First-principles data

1. EuS in Pm-3m: r2SCAN meta-GGA mean Bader basin volume V_Bader of Eu 19.4 Å³, mean Bader basin volume V_Bader of S 26.6 Å³
2. KSr2Nb3O9 (potassium strontium niobium oxide) in No. 164: r2SCAN meta-GGA mean Bader basin volume V_Bader of K 15.9 Å³, mean Bader basin volume V_Bader of Sr 16.4 Å³, mean Bader basin volume V_Bader of Nb 9.5 Å³, mean Bader basin volume V_Bader of O 13.1 Å³
3. Cr2Mn4Ga3N3 (chromium manganese gallium nitride) in No. 15: r2SCAN meta-GGA mean Bader basin volume V_Bader of Cr 10.1 Å³, mean Bader basin volume V_Bader of Mn 10.3 Å³, mean Bader basin volume V_Bader of Ga 17.3 Å³, mean Bader basin volume V_Bader of N 10.3 Å³
4. Zn-Ga-Al compound Zn6GaAl12 in No. 148: r2SCAN meta-GGA mean Bader basin volume V_Bader of Zn 16.8 Å³, mean Bader basin volume V_Bader of Ga 19.8 Å³, mean Bader basin volume V_Bader of Al 14.7 Å³
5. Y-Mg-Pd compound YMg11Pd in No. 12: r2SCAN meta-GGA mean Bader basin volume V_Bader of Y 22.3 Å³, mean Bader basin volume V_Bader of Mg 14.1 Å³, mean Bader basin volume V_Bader of Pd 71.7 Å³
6. NpTlH2Br8 in No. 2: r²SCAN+rVV10 mean Bader basin volume V_Bader of Tl 33.1 Å³, mean Bader basin volume V_Bader of Np 18.4 Å³, mean Bader basin volume V_Bader of H 5.5 Å³, mean Bader basin volume V_Bader of Br 38.7 Å³
7. ordered LaIn0.8Al0.2 in No. 123: r2SCAN meta-GGA mean Bader basin volume V_Bader of La 26.2 Å³, mean Bader basin volume V_Bader of In 35.2 Å³, mean Bader basin volume V_Bader of Al 31.4 Å³
8. FrMoCl6 (francium molybdenum chloride) in No. 15: r²SCAN+U+rVV10 mean Bader basin volume V_Bader of Fr 39.1 Å³, mean Bader basin volume V_Bader of Mo 11.3 Å³, mean Bader basin volume V_Bader of Cl 29.5 Å³